Calculated properties

[r2SCAN+rVV10] RbBe2F5 (C2), neutral interstitial H, pure-element reservoirs, 32-atom supercell: defect formation energy = 2.49 eV
[MACE-MPA-0 (machine-learned potential)] YAlCO (P6_3mc), neutral C monovacancy, pure-element reservoirs, 32-atom supercell: defect formation energy = 1.69 eV
[LDA] In2PAs (Cc), neutral P vacancy (site 2 of 2), 32-atom cell, from the pure elements (remark: doubtful: it includes the strain energy of another functional's geometry): defect formation energy = 2.65 eV
[PBEsol] FeTi2O5 (P-1), neutral O monovacancy (next to 1 Fe and 3 Ti), pure-element reservoirs, 32-atom supercell (remark: doubtful): defect formation energy = 4.81 eV